Calculated properties

Within LAK on r2SCAN geometries, an O atom (bonded to 1 In, 1 Ga and 1 Zn; 3.94 Å from the defect) at interstitial H (charge -1; as a hydroxyl; nearest metals Ga at 2.3 Å, Zn at 2.6 Å, In at 2.8 Å, In at 2.8 Å and Zn at 2.9 Å) in low-density a-InGaZnO₄ (ρ = 5.53 g/cm³) (remark: such values missed their lab check; a learned potential made the glass; it may ionize in a larger cell; metals trap two of the electrons, and in HSE06 such forms are almost never as stable as charge +1; includes a lasting rearrangement of the glass) is found to have a quadrupole coupling C_Q of ¹⁷O of 3.54 MHz.